Computed values

r2SCAN+U run on silver chromium oxide AgCrO₄ (space group P1̄) finished: volumetric mass density = 4.39 g/cm³, decomposition energy ΔEd (compound minus competing phases) = 41 meV atom⁻¹
r2SCAN+rVV10 run on ilmenite KSbO₃ finished: volumetric mass density = 4.57 g/cm³, decomposition energy ΔEd (compound minus competing phases) = 12 meV atom⁻¹, E_coh = 4.29 eV per atom
r2SCAN+rVV10 run on ordered In₀.₇₅Ga₀.₂₅Te (space group I4̄2m) finished: volumetric mass density = 6.19 g/cm³, decomposition energy ΔEd (compound minus competing phases) = 76 meV atom⁻¹, E_coh = 2.98 eV per atom, total DOS at the Fermi energy = 0.03 per eV per atom
r²SCAN run on La-Ru-Sn compound LaRuSn₂ (space group Cmcm) finished: volumetric mass density = 8.40 g/cm³, decomposition energy ΔEd (compound minus competing phases) = 18 meV atom⁻¹, E_coh = 4.77 eV per atom, total DOS at the Fermi energy = 0.51 per eV per atom
r²SCAN run on ε-Fe₅Al₈ finished: volumetric mass density = 4.82 g/cm³, decomposition energy ΔEd (compound minus competing phases) = 44 meV atom⁻¹, E_coh = 4.22 eV per atom, total DOS at the Fermi energy = 0.39 per eV per atom
r²SCAN run on Li2BeCl4 (space group Pnma) finished: volumetric mass density = 2.07 g/cm³, decomposition energy ΔEd (compound minus competing phases) = -11 meV atom⁻¹, E_coh = 3.64 eV per atom
r²SCAN run on thulium palladium arsenide TmPd₅As (space group P4/mmm) finished: volumetric mass density = 11.11 g/cm³, decomposition energy ΔEd (compound minus competing phases) = -56 meV atom⁻¹, total DOS at the Fermi energy = 0.25 per eV per atom
r²SCAN run on vanadium nickel germanide VNiGe (space group Pnma) finished: volumetric mass density = 7.66 g/cm³, decomposition energy ΔEd (compound minus competing phases) = -56 meV atom⁻¹, E_coh = 4.80 eV per atom, total DOS at the Fermi energy = 0.15 per eV per atom
r²SCAN run on cobalt titanium sulfide CoTi₂S₄ (space group C2/m) finished: volumetric mass density = 4.12 g/cm³, decomposition energy ΔEd (compound minus competing phases) = -4 meV atom⁻¹, E_coh = 5.04 eV per atom, total DOS at the Fermi energy = 0.38 per eV per atom
r²SCAN run on Zr-Ti-Al compound ZrTi₂Al (space group Amm2) finished: volumetric mass density = 4.88 g/cm³, decomposition energy ΔEd (compound minus competing phases) = 49 meV atom⁻¹, E_coh = 4.91 eV per atom, total DOS at the Fermi energy = 0.55 per eV per atom
r²SCAN run on Ta-Zn compound TaZn₃ (space group Pm3̄m) finished: volumetric mass density = 10.66 g/cm³, decomposition energy ΔEd (compound minus competing phases) = 14 meV atom⁻¹, E_coh = 3.20 eV per atom, total DOS at the Fermi energy = 0.29 per eV per atom
r²SCAN run on delafossite AgAlO2 (space group R-3m) finished: volumetric mass density = 6.30 g/cm³, decomposition energy ΔEd (compound minus competing phases) = -59 meV atom⁻¹, E_coh = 5.21 eV per atom
r²SCAN run on LiAl₃P₂Se₂ (space group P4̄m2) finished: volumetric mass density = 2.94 g/cm³, E_coh = 4.02 eV per atom
r²SCAN run on lithium barium silver arsenide LiBaAgAs₂ (space group I4̄m2) finished: volumetric mass density = 5.87 g/cm³, decomposition energy ΔEd (compound minus competing phases) = -16 meV atom⁻¹, E_coh = 3.27 eV per atom, total DOS at the Fermi energy = 0.11 per eV per atom
r²SCAN run on Zr-Bi compound Zr₅Bi (space group R32) finished: volumetric mass density = 7.84 g/cm³, decomposition energy ΔEd (compound minus competing phases) = 88 meV atom⁻¹, E_coh = 5.25 eV per atom, total DOS at the Fermi energy = 0.90 per eV per atom
r²SCAN run on Ba4P2O (space group Cmce) finished: volumetric mass density = 4.66 g/cm³, decomposition energy ΔEd (compound minus competing phases) = -15 meV atom⁻¹, E_coh = 4.23 eV per atom
GGA-PBEsol run on SrAg3Si (space group P4/nmm) finished: volumetric mass density = 6.92 g/cm³, decomposition energy ΔEd (compound minus competing phases) = 34 meV atom⁻¹, total DOS at the Fermi energy = 0.47 per eV per atom
r²SCAN run on magnesium chromium boride MgCr₂B₂ (space group I4/mmm), treated as non-magnetic finished: volumetric mass density = 4.82 g/cm³, E_coh = 4.15 eV per atom, total DOS at the Fermi energy = 0.451 per eV per atom
r²SCAN run on Mg-Rh-Au compound Mg₄Rh₃Au (space group R3̄m) finished: volumetric mass density = 8.24 g/cm³, decomposition energy ΔEd (compound minus competing phases) = 0 meV atom⁻¹, E_coh = 3.87 eV per atom, total DOS at the Fermi energy = 0.37 per eV per atom
r2SCAN+U run on rubidium vanadium oxide RbV₄O₈ (space group C2/m) finished: volumetric mass density = 4.68 g/cm³, decomposition energy ΔEd (compound minus competing phases) = 8 meV atom⁻¹
r2SCAN+U run on Cr5O12 (space group Pbcn) finished: volumetric mass density = 3.71 g/cm³, decomposition energy ΔEd (compound minus competing phases) = 15 meV atom⁻¹
r²SCAN run on D024 TiPd3 (space group P63/mmc) finished: volumetric mass density = 10.33 g/cm³, decomposition energy ΔEd (compound minus competing phases) = -83 meV atom⁻¹, E_coh = 4.90 eV per atom, total DOS at the Fermi energy = 0.31 per eV per atom
r²SCAN run on BaMn2Ru4O11 (space group P63mc) finished: volumetric mass density = 6.74 g/cm³, decomposition energy ΔEd (compound minus competing phases) = 27 meV atom⁻¹, E_coh = 5.25 eV per atom
r²SCAN run on lanthanum rhodium silicide La₂RhSi₃ (space group P6/mmm) finished: volumetric mass density = 5.93 g/cm³, decomposition energy ΔEd (compound minus competing phases) = -60 meV atom⁻¹, E_coh = 5.54 eV per atom, total DOS at the Fermi energy = 0.35 per eV per atom
r²SCAN run on In₂GeSe (space group P4̄m2) finished: volumetric mass density = 5.34 g/cm³, decomposition energy ΔEd (compound minus competing phases) = 13 meV atom⁻¹, E_coh = 3.13 eV per atom
r²SCAN run on ZnBe3Se4 (space group P-43m) finished: volumetric mass density = 4.57 g/cm³, decomposition energy ΔEd (compound minus competing phases) = 25 meV atom⁻¹, E_coh = 3.76 eV per atom
r2SCAN+rVV10 run on Ga₂GeO₅ (space group Pnnm) finished: volumetric mass density = 4.98 g/cm³, decomposition energy ΔEd (compound minus competing phases) = 37 meV atom⁻¹, E_coh = 5.06 eV per atom; vs lab value: density 4.98 g/cm³
r²SCAN run on copper vanadium oxide Cu₂V₆O₁₅ (space group P1̄) finished: volumetric mass density = 4.20 g/cm³, decomposition energy ΔEd (compound minus competing phases) = -7 meV atom⁻¹, E_coh = 5.70 eV per atom, total DOS at the Fermi energy = 0.16 per eV per atom
r²SCAN run on Mg2Rh3Si (space group Cmmm) finished: volumetric mass density = 7.74 g/cm³, decomposition energy ΔEd (compound minus competing phases) = -32 meV atom⁻¹, E_coh = 4.84 eV per atom, total DOS at the Fermi energy = 0.21 per eV per atom
r²SCAN run on cerium chromium germanide CeCrGe₃ (space group P6₃/mmc) finished: volumetric mass density = 7.07 g/cm³, decomposition energy ΔEd (compound minus competing phases) = -8 meV atom⁻¹, E_coh = 4.29 eV per atom, total DOS at the Fermi energy = 0.34 per eV per atom
r²SCAN run on iron boride Fe₅B₆ (space group Cmmm) finished: volumetric mass density = 6.60 g/cm³, decomposition energy ΔEd (compound minus competing phases) = 54 meV atom⁻¹, E_coh = 5.68 eV per atom, total DOS at the Fermi energy = 0.47 per eV per atom
r²SCAN run on Sc-Pd-Pb compound ScPd₁₅Pb₄ (space group P4/mmm) finished: volumetric mass density = 12.29 g/cm³, decomposition energy ΔEd (compound minus competing phases) = 0 meV atom⁻¹, E_coh = 4.26 eV per atom, total DOS at the Fermi energy = 0.16 per eV per atom